Simulation summary

[PBEsol] CoRh2Zn [Cmmm], on the lattice of IrRh2Zn: magnetic moment = 0.48 μB per atom
[BEEF-vdW] CrSe2 [P-3m1]: magnetic moment = 0.74 μB per atom